Simulation summary

At the CHGNet 0.3.0 (machine-learned potential) level, AsFeO3 (R3m) (+4.5% shear strain between [1-100] and [0001]) shows a strain-induced change in total energy of 0.928 meV/atom and a stress in shear of 0.567 GPa.